DD-PBE0 on HSE06 geometries gives La_Hf–Vac_O in zircon-type HfSiO4 (charge -2, spin 1/2, about Cs symmetry, nucleus: La with 7 O at 2.32 to 2.62 Å, part of the defect, 3.41 Å from the atom with the most spin) (remark: hardly checked against measurements for such a metal; the isotropic part lacks core polarization) a ¹³⁹La Fermi contact hyperfine coupling of -39.2 MHz and a ¹³⁹La dipolar hyperfine term A_dip (A∥ = A_iso + 2A_dip) of -9.96 MHz.

harmonic transition-state theory on rev-vdW-DF2 gives the reaction Al(N(CH3)2)F2* → AlF2* + N(CH3)2* on Al-terminated Ni2Al3(10-11) (remark: this method missed its lab check on barriers; the barrier may be far too high, as the path may not begin at the reactant's lowest pose) a log10 k_fwd (s⁻¹) at 200 °C of 2.1, a log10 k_fwd (s⁻¹) at 300 °C of 4.0, a log10 k_fwd (s⁻¹) at 400 °C of 5.4, a base-10 logarithm of the per-site reverse rate constant in s⁻¹ at 300 °C and unit coverages of 6.8 and a log10 of the reaction probability per gas-surface collision at 300 °C of 0.0.

HSE06 on r²SCAN geometries predicts that an O atom (neighbours Ga at 1.83 Å (which has 4 O), Zn at 1.94 Å (4 O), Zn at 2.01 Å (5 O); 1.5 Å from the defect) at an O vacancy (charge +2; the missing O was bonded to 4 Zn; nearest metals Zn at 1.8 Å, Zn at 2.1 Å, Zn at 2.4 Å, Zn at 2.5 Å and Ga at 3.0 Å) in gallium zinc oxide (amorphous, 1 Ga per 1 Zn) (remark: such values missed their lab check; a learned potential made the glass) has a C_Q(¹⁷O) of 5.48 MHz and an EFG tensor asymmetry of 0.55.

r²SCAN + T-matrix and Boltzmann transport predicts that the Mn_Zn defect in ZnInGaO4 [No. 160] (300 K, relaxation time approx., ordered approximant, 1e20 defects/cc, each with charge +3 and 2 unpaired e⁻, excl. free-carrier scattering) (remark: this method missed its lab check on dopants that give free carriers; the defect's scattering is probably a little low; leaves out scattering by the defect's spin or reorientation; the real, disordered material conducts heat much less well) has a ν at 50% cumulative κL of 1.3 THz and a phonon mean free path Λ corresponding to a normalized cumulative thermal conductivity of 50% of 260 nm.

LAK on r²SCAN geometries gives an O atom (bonded to 1 In, 1 Ga and 2 Zn; 3.22 Å from the defect) at interstitial H (charge -1; as a hydroxyl; nearest metals Ga at 2.5 Å, In at 2.6 Å, Zn at 2.6 Å, Zn at 3.0 Å and In at 3.1 Å) in amorphous indium gallium zinc oxide with an atomic ratio of In:Ga:Zn = 3:2:1 (remark: such values missed their lab check; a learned potential made the glass; it may ionize in a larger cell; metals trap two of the electrons, and in HSE06 such forms are almost never as stable as charge +1; includes a lasting rearrangement of the glass) a C_Q(¹⁷O) of -2.01 MHz.

ωB97M-V/C-PCM//B3LYP-D4 predicts that the aqueous cleavage of the Si-O bond of Si(CH3)2-O in the ring Si(CH3)2O(SiH2O)3 (a cluster model of a low-k organosilicate) by water (helped by H3PO4) (microsolvated by 3 additional H2O, c(etchant) = 1 mol/L, direct path without an adduct) (remark: this method missed its lab check) has a Gibbs free energy barrier at 25 °C (largest rise from the reactants or any preceding minimum) of 112.3 kJ mol⁻¹ and a log10 k (Eyring, per bond, k in s⁻¹, 25 °C, 1 M etchant) of -6.9.

PBE0-D3(BJ) gives the gas-phase reaction Al(CH3)Br2 → AlBr + CH3Br (remark: the same calculation in ωB97M-V missed its lab check on main-group barriers) an activation entropy at 298 K and 1 bar (one step) of 5 J/(mol K).

hybrid DFT (HSE06) predicts that a Si dangling bond back-bonded to three O atoms near the SiO2/Si(001) interface (3.1 Å into the amorphous SiO2 from interface 1, total charge 0, reaction: Si-Cl + H2O → Si-OH + HCl) (remark: one path at one site in one model; the reactants have a lower arrangement; the products have a lower arrangement; not checked against measurements) has an energy change of the reaction (products minus reactants) of -0.55 eV.

DD-RSH-CAM predicts that the B_Te defect in rhombohedral Bi2Te3 (Wyckoff position 6c, coordinated by 3 Bi and 2 Te at 3.36 Å on average) has a distance between B and its nearest neighbor Te in the +5 charge state of 2.17 Å, a B off-site displacement, q = +5 of 4.17 Å, a distance between B and its nearest neighbor Te in the +4 charge state of 2.17 Å and a B off-site displacement, q = +4 of 3.35 Å.

r²SCAN on r²SCAN+rVV10 geometries predicts that the adsorbed product of the step Co(CO)3(NO) → Co(CO)2(NO)* + CO on Si3N4(0001) (β phase, NH2: 6.0 nm⁻², NH: 6.0 nm⁻²) (adsorption density 0.67 nm⁻²) (remark: the product may have lower forms) has a change in vacuum level on adsorption (after minus before) of 1.04 eV.

PBEsol + non-self-consistent spin-orbit coupling on rescaled r²SCAN geometries gives a free-standing (010) nanofilm (thickness 3.89 nm) of HfSi2 [No. 63] (26 atomic layers thick, terminated on each side by Si 2.10 Å above the next Hf plane before relaxation, current in the [100] direction at 300 K) (remark: not checked against measurements) a ballistic conductance per unit width at E − EF = -0.2 eV of 17.0 G₀/nm, a ballistic conductance per unit width at E − EF = -0.1 eV of 16.7 G₀/nm, a ballistic conductance per unit width at E − EF = +0.1 eV of 17.6 G₀/nm and a ballistic conductance per unit width at E − EF = +0.2 eV of 19.8 G₀/nm.

DFT (r2SCAN) predicts that an O atom (bonded to 2 In and 2 Zn; 3.26 Å from the defect) at interstitial H (charge -1; as H on metal; nearest metals Zn at 1.6 Å, In at 2.0 Å, Zn at 2.4 Å, Zn at 2.7 Å and Zn at 3.1 Å) in indium zinc oxide (amorphous, 1 In per 1 Zn) (remark: not checked against measurements; a learned potential made the glass; usually not the lowest form at this charge; includes a lasting rearrangement of the glass; without the cell's charged background, about 0.2 eV higher per unit of positive charge; with the core hole its sign may differ) has an initial-state oxygen 1s core-electron binding energy minus its mean value in the film without defects of 0.19 eV and a ΔEB(O 1s, initial state) with respect to the same site in the defect-free cell of -0.13 eV.

rev-vdW-DF2//r²SCAN+rVV10 predicts that the reaction SbH3(g) → SbH2* + H* (dissociative adsorption; SbH2 goes to the In atom and H to the P atom) at the two atoms of one dimer (bare In and bare P) on InP(001)-2×4 mixed-dimer surface, clean (slab area 2.77 nm² per cell) (remark: r2SCAN+rVV10 missed its lab check on barriers) has a barrier height ΔE‡ referenced to the adsorbed reactant state of 0.71 eV, a saddle-point energy relative to the reactant asymptote of 0.23 eV and an Ea (reverse) of 1.36 eV.

r²SCAN with semicore states predicts that an O atom (bonded to 3 In and 1 Zn at 1.97 to 2.34 Å) in amorphous indium gallium zinc oxide with an atomic ratio of In:Ga:Zn = 10:1:1 (undefected host, quenched structure no. 6) (remark: such values missed their lab check; a learned potential made the glass; the sign means little, as η is near 1) has a C_Q(¹⁷O) of -1.74 MHz.

r²SCAN+rVV10 predicts that O on B's site beside O on N's site in free-standing monolayer h-BN (remark: the same atoms are lower as another defect; the conduction band edge is a weakly bound state; such values missed their lab check) has a trap depth Ec − Et (+/0) of 5.62 eV and a trap depth Ec − Et (0/−) of 1.10 eV.

r²SCAN ΔSCF on r²SCAN+rVV10 geometries gives a C atom (bonded to 2 H and C, and to Ga of the surface) of intact adsorbed C2H4 on bare, unpassivated (10-10) GaN (adsorption density 1.01 nm⁻²) (remark: not checked against measurements) a ΔEB(C 1s) relative to C coordinated by 2 H and one C in C2H4 gas of -2.36 eV, a C 1s chemical shift in the initial-state approximation, referenced to carbon bonded to 2 H and one C in the free C2H4 molecule of -0.14 eV and a final-state contribution to the C 1s core-level shift relative to C bonded to 2 H and C in gas-phase C2H4 of -2.22 eV.

HSE06 ΔSCF on r²SCAN geometries gives Os on Si's site in zinc-blende SiGe [F-43m] (an ordered alloy, charge 0, atom: Ge with 1 Os at 2.38 Å and 3 Si at 2.41 to 2.42 Å, 2.4 Å from the defect) (remark: such values missed their lab check; metastable, as the same atoms form a lower defect; one k-point can split like atoms by about 0.3 eV) a Ge 2p core-level shift relative to the perfect crystal of -0.26 eV.

hybrid DFT (HSE06) predicts that the Zn_Sn defect in rutile SnO2 [No. 136] (charge +2, spin 2, about C2v symmetry, nucleus: Zn with 4 O at 1.93 to 2.08 Å, part of the defect, 2.33 Å from the atom with the most spin) (remark: a lower, rearranged state exists; the isotropic part lacks core polarization) has a ⁶⁷Zn principal hyperfine coupling constant (smallest in magnitude) of -7.58 MHz, a ⁶⁷Zn principal hyperfine coupling constant (intermediate in magnitude) of -9.77 MHz and a zinc-67 hyperfine interaction along the principal axis of strongest coupling of -9.89 MHz.

DFT (r2SCAN) gives an O atom (bonded to 3 In; to 3 In and 1 Zn without the defect; 2.93 Å from the defect) at an O vacancy with one H 3.7 Å away (charge +1; as H on metal; the missing O was bonded to 3 In and 2 Zn; the metals nearest to the vacant site are Zn at 2.2 Å, In at 2.2 Å, In at 2.3 Å, In at 2.5 Å and Zn at 2.5 Å) in amorphous In-Ga-Zn oxide (In:Ga:Zn = 2:1:3) (remark: such values missed their lab check; a learned potential made the glass) a C_Q(¹⁷O) of 5.02 MHz and an EFG tensor asymmetry of 0.56.

r²SCAN+rVV10 predicts that a wurtzite Al0.67Sc0.33N(0001) thin-film capacitor with its top and bottom Mo(110) electrodes shorted together (8 cation planes thick, ordered alloy with zigzag chains of the rarer cation, bcc Mo strained to fit the film, abrupt single-domain model, polarized from bottom to top, with one N vacancy in the layer of cation plane 5 from the bottom, one per 83 Å², neutral cell, planes counted from the interface that the polarization points away from) (remark: not checked against measurements) has a Fermi-level-referenced band shift from the defect at cation plane 1 of -0.04 eV, a Fermi-level-referenced band shift from the defect at cation plane 2 of -0.18 eV, a Fermi-level-referenced band shift from the defect at cation plane 3 of -0.30 eV, a Fermi-level-referenced band shift from the defect at cation plane 4 of -0.39 eV, a Fermi-level-referenced band shift from the defect at cation plane 5 of -0.57 eV and a Fermi-level-referenced band shift from the defect at cation plane 6 of -0.33 eV.

DFT (r2SCAN) gives an In atom (bonded to 5 O; 3.79 Å from the defect) at interstitial H (charge -1; as a hydroxyl; nearest metals Zn at 2.6 Å, In at 2.7 Å, Ga at 2.8 Å, Zn at 2.8 Å and In at 2.8 Å) in amorphous indium gallium zinc oxide with an atomic ratio of In:Ga:Zn = 5:1:6 (remark: not checked against measurements; a learned potential made the glass; it may ionize in a larger cell; metals trap two of the electrons, and in HSE06 such forms are almost never as stable as charge +1; without the cell's charged background, about 0.2 eV higher per unit of positive charge; with the core hole its sign may differ) an initial-state indium 1s core-electron binding energy minus its mean value in the film without defects of 0.28 eV and a ΔEB(In 1s, initial state) with respect to the same site in the defect-free cell of -0.06 eV.

transition-state theory on rev-vdW-DF2//r²SCAN+rVV10 predicts that the reaction N-AlMeCl* + H → N-AlCl* + CH4 (ligand's removal by a hydrogen atom; following N-H* + AlMe2Cl → N-AlMeCl* + CH4; the grafted Al is bonded to one N and one NH2 of the surface) on AlN(10-10) terminated by Al–NH2 and N–H groups (one per surface Al and N, respectively) (slab area 0.93 nm² per cell) (remark: not checked against measurements) has a log10(r/s⁻¹) per free site from the gas at 1 Torr and 100 °C of -2.4, a log10(r/s⁻¹) per free site from the gas at 1 Torr and 200 °C of -0.7, a log10(r/s⁻¹) per free site from the gas at 1 Torr and 300 °C of 0.4 and a log10(r/s⁻¹) per free site from the gas at 1 Torr and 400 °C of 1.1.

r²SCAN+rVV10//rev-vdW-DF2 predicts that the reaction Al(C2H5)3* → Al(C2H5)2* + C2H5* on Al/Ni-terminated NiAl(110) precovered with 1.2 acac per nm² (1.64 nm² cell, acac: acetylacetonate) (remark: the same calculation in rev-vdW-DF2 missed its lab check on clean surfaces' barriers) has an activation energy (Ea) relative to the adsorbed reactant state of 0.25 eV and an ETS − E(gas-phase reactant) of -1.13 eV.

r²SCAN on PBEsol geometries gives Ta-site Sc impurity at the edge dislocation (b = 1/2⟨111⟩) in Ta [No. 229] (b = 1/2⟨111⟩, line direction ⟨112⟩, slip plane (110), defect spacing of 8.0 Å along the line) (remark: this method missed its lab check) a binding energy to the dislocation (positive = attractive) of 0.67 eV.

CCSD(T)//ωB97X-D3(BJ) gives the gas-phase dissociative ionization e⁻ + TaF5(NH3) → TaF4(NH3) + F⁺ + 2 e⁻ (remark: not checked against measurements) a thermodynamic threshold energy at 0 K of 23.69 eV.

HSE06 ΔSCF on r²SCAN+rVV10 geometries gives a Cl atom (in Cl4Ta; bonded to Ta, and to Ga of the surface; Cl-Ta 2.40 Å, Cl-surface Ga 2.36 Å; one of 2 alike) of reacted TaCl5 (split into Cl4Ta (on Ga and O) and Cl (on Ga)) on adsorbate-free β-Ga2O3(010) (adsorption density 0.73 nm⁻²) (remark: not checked against measurements; the surface is metastable, as it has a lower form; other products may be lower) a core-level Cl 2p3/2 binding-energy shift relative to Cl bonded to Ta in gaseous TaCl5, a mean over 5 such atoms of -0.44 eV.

HSE06 on r²SCAN geometries predicts that MgZnO2 (Pmc21) with Hf on 6.25% of the Mg sites (1.3×10²¹ cm⁻³) (ordered alloy, periodic array of neutral dopants, at the undoped r2SCAN lattice, no spin-orbit coupling) (remark: this method missed its lab check) has a Fermi level relative to the valence band maximum of 5.157 eV, a shift of the absorption edge to higher energy of 1.343 eV, an optical (conductivity) effective mass of electrons of 0.551 m0 and an ωp (unscreened) of 2.57 eV.

DFT (r2SCAN) gives W [No. 223] (A15 structure, uniaxial tension along [110], all other stress components relaxed) (remark: past the first instability in r2SCAN) a stiffness of the softest long-wavelength acoustic mode at a tensile strain of 17.5% of 31.8 GPa.

rev-vdW-DF2 predicts that an ordered monolayer of the thiol C7H8S (R-SH → RS* + ½ H2, R = benzyl) on bare TiN(100) (3.74 molecules per nm², 1 per cell) (remark: this kind of calculation missed its lab check; such changes were mostly too negative) has a work function shift ΔΦ on coating of 0.89 eV.

ωB97M-V/C-PCM//B3LYP-D4 predicts that Si-H scission by NH2O⁻ (aq., SiH2(GeH3)-H cluster for SiGe) (extra explicit waters: 3, etchant: 1 M, mechanism: associative) (remark: this method missed its lab check; the vibrations don't confirm a saddle) has a ΔG of TS1 for Si-O bond formation at 25 °C with respect to the separate reactants of 29.4 kJ mol⁻¹.

DD-PBE0 on HSE06 geometries gives the Mo_C defect in cubic diamond (C) (charge 0, spin 1, about Td symmetry, nucleus: Mo with 12 C at 1.86 to 2.59 Å, part of the defect and with the most spin) (remark: not checked against measurements) a quadrupole coupling constant e²qQ/h of ⁹⁵Mo of 0.00 MHz.

r²SCAN molecular dynamics predicts that one impact of a neutral 25 eV Ar atom on Si(111), with one H on each top Si atom, after 7.8 exchanges per nm² of H for Cl (incident along the normal, on a line that passes 1.72 Å from Cl 2.1 Å above the top and 1.72 Å from Si at the top, slab at 0 K) (remark: one trajectory, not a mean) has an end-of-run kinetic energy of the non-escaping atoms at t = 535 fs of 4.60 eV, a change in potential energy ΔU at the end of the trajectory, t = 535 fs of 11.26 eV and an energy extracted by the damping forces emulating the rest of the solid over the whole 535 fs run of 8.99 eV.